a collision-limit estimate on ωB97M(2)//PBE0-D3(BJ) with Lindemann falloff gives the gas-phase reaction Ir(CH2CHCH2)(CO)3 → Ir(CO)3 + CH2CHCH2 (remark: not checked against measurements) a log10 of an upper bound on the rate constant in s⁻¹ (300 °C, in 100 Pa of N2) of -7.0. a collision-limit estimate on ωB97M(2)//PBE0-D3(BJ) with Lindemann falloff predicts that the gas-phase reaction SiI3OCH(CH3)2 → SiI2OCH(CH3)2 + I (remark: not checked against measurements) has a log10 of an upper bound on the rate constant in s⁻¹ (300 °C, in 100 Pa of N2) of -9.5. a collision-limit estimate on r2SCAN-D4//PBE0-D3(BJ) with Lindemann falloff predicts that the gas-phase reaction Nb(CH3O)5 → NbO(CH3O)4 + CH3 (remark: not checked against measurements) has a log10 of an upper bound on the rate constant in s⁻¹ (300 °C, in 100 Pa of N2) of -10.2. a collision-limit estimate on CCSD(T)//PBE0-D3(BJ) with Lindemann falloff predicts that the gas-phase reaction BH2N(CH3)2 → BH2N(CH2)(CH3) + H (remark: not checked against measurements) has a log10 of an upper bound on the rate constant in s⁻¹ (300 °C, in 100 Pa of N2) of -18.5.